Simulation summary

Within derived from AMSET without the carriers' screening of phonons (r2SCAN's bands fitted to HSE06's, with spin-orbit coupling), and from the phonons' Boltzmann equation (r2SCAN+rVV10), Mg3Te2Se (Cc) is found to have a peak p-type ZT at 600 K with the lattice thermal conductivity scaled from 300 K of 0.073. Zn2TiON2 (Cmc21) (temperature: 300, mass of: Ti, mass: 65.4) was studied in Boltzmann equation in the hybrid HSE06, with Ti's mass set to 65.4, where its ⟨κ<sub>l</sub>⟩ (300 K, BTE, HSE06, one element assigned a different mass) equals 30.78 W/mK, its lattice thermal conductivity along the most conductive direction at 300 K from the Boltzmann transport equation (HSE06, atomic mass of one element changed) equals 37.32 W/mK, its HSE06 Boltzmann-transport lattice thermal conductivity κ<sub>l</sub> along the poorest-conducting direction at 300 K after mass substitution on one element equals 22.91 W/mK, its ratio of maximum to minimum directional lattice thermal conductivity at 300 K from the Boltzmann transport equation with HSE06 and a modified atomic mass for one element equals 1.63, its average κ<sub>L</sub> without isotope scattering at 300 K (HSE06 BTE, one element's mass modified) equals 32.66 W/mK and its HSE06-BTE average phonon linewidth normalized by frequency at 300 K with mass substitution on one element equals 0.95 %. enargite-type Cu<sub>3</sub>PS<sub>4</sub> was studied in Boltzmann equation in r2SCAN, where its r2SCAN BTE coherent share of κ<sub>lat</sub> at 300 K equals 3.40 %, its lattice thermal conductivity anisotropy ratio κ<sub>max</sub>/κ<sub>min</sub> at 300 K (BTE, r2SCAN) equals 1.42, its r2SCAN phonon thermal conductivity κ<sub>ph</sub> in the direction of poorest heat conduction at 300 K equals 4.12 W/mK, its average phonon linewidth-to-frequency ratio at 300 K from the Boltzmann transport equation with r2SCAN equals 3.07 % and its average κ<sub>L</sub> at 300 K (BTE, r2SCAN) equals 4.80 W/mK. Within DFT-r2SCAN, NiFe<sub>3</sub>P<sub>2</sub> (P-62m) is found to have a volume per atom of 11.0 Å3/atom. SnGa<sub>4</sub>Sb<sub>2</sub>Te (I-42m) was studied in phonons at Γ and the response to a field (r2SCAN), where its ε<sub>static</sub> as supplied to AMSET equals 18.1 and its polar phonon effective energy ħω_eff equals 22 meV. Within r2SCAN+U, WFe<sub>2</sub>O<sub>6</sub> (P4<sub>2</sub>/mnm) (temperature: 300) is found to have a four-phonon scattering fraction for heat-carrying modes at 300 K from the Boltzmann transport equation with r2SCAN+U of 10.3 % and a phonon mean free path at 50% cumulative lattice thermal conductivity at 300 K (BTE, r2SCAN+U) of 33.0 nm. Pb3SnTe4 (Pm-3m) was studied in r2SCAN+rVV10, where its enthalpy of formation equals -0.43 eV atom⁻¹. Within DFT-r2SCAN, Tb2Fe3Si5 (P4/mnc) is found to have a shear modulus G of 107 GPa and an elastic modulus (E) of 256 GPa. GaHg<sub>2</sub>AgS<sub>4</sub> (I-42m) was studied in DFT-r2SCAN, where its highest principal lattice thermal conductivity (LTC) at 300 K from an r2SCAN phonon BTE calculation equals 0.42 W/mK. Cs2HfF6 (P-3m1) was studied in r2SCAN0, where its enthalpy of formation equals -3.80 eV atom⁻¹. Within DFT-r2SCAN, Ti<sub>3</sub>Pb<sub>2</sub>O<sub>8</sub> (C2/m) is found to have a volume per atom of 13.9 Å3/atom. hexagonal Li<sub>3</sub>Sb (carriers: electrons) was studied in PBEsol, with HSE06's band energies, where its electron mobility along the highest-mobility axis (full matrix elements) equals 230 cm²/Vs, its basal-plane electron mobility (tetragonal, trigonal or hexagonal crystal) equals 220 cm²/Vs, its μ<sub>e</sub> ∥ c in a uniaxial crystal equals 230 cm²/Vs, its weighted electron mobility μ(m*<sub>DOS</sub>/m<sub>e</sub>)^(3/2) equals 68 cm²/Vs, its momentum relaxation time τ<sub>m</sub> of electrons equals 37 fs and its magnitude of the Seebeck coefficient at an electron concentration of 10¹⁸ cm⁻³ in that model equals 350 uV/K. SnCd<sub>2</sub>SiAs<sub>4</sub> (I-4) was studied in DFT-HSE06, where its calculated band gap equals 0.92 eV. Ce<sub>2</sub>PH<sub>4</sub> (R-3m) was studied in r2SCAN+D4 (remark: the magnetic order is undecided), where its maximum local moment m<sub>max</sub> equals 0.51 μB, its μ<sub>0M</sub> equals 0.13 T, its magnitude of the spin polarisation of the Fermi-level density of states equals 100 % and its magnetic energy difference ΔE = E<sub>other</sub> − E<sub>FM</sub> (lowest-energy other order) equals 4 meV per magnetic atom. Within Meep, on r2SCAN, TaSc<sub>3</sub>N<sub>4</sub> (P6<sub>3</sub>/mmc) (gap: HSE06) is found to have a best focus (BF) difference between two pitches on the photomask of 8.5 nm and a photomask dense-line image contrast of 99.6 %. Within DFT-r2SCAN, Hf<sub>5</sub>Ge<sub>2</sub>Sb<sub>2</sub> (Cmce) is found to have an average interband ε<sub>2</sub> from 800 to 2500 nm of 39.0, a mean absorption cross section per unit volume of a small sphere in water at wavelengths from 700 to 1350 nm of 5.8 μm² per μm³ and a mean absorption cross section per unit volume of a small sphere in water at wavelengths from 400 to 700 nm of 14.8 μm² per μm³.